crystal, system, functional, remark, Hf 4f7/2 core-level shift with respect to the substrate line [eV], Hf 4f7/2 BE shift from the substrate line (initial-state part only) [eV], final-state term of ΔE_B(Hf 4f7/2) relative to the substrate peak [eV]
bare monoclinic HfO2(001), "surface Hf atom (bonded to 5 O, and to C of the adsorbate; 0.7 Å below the adsorbate-free surface's top heavy atom) beside intact adsorbed InMe3, coverage 0.95 per nm²", r2SCAN ΔSCF on r2SCAN+rVV10 geometries, "its lab check passed, but had no case like this; the surface is metastable, as it has a lower form; less sure for a transition metal in a compound", 0.01, -0.02, 0.03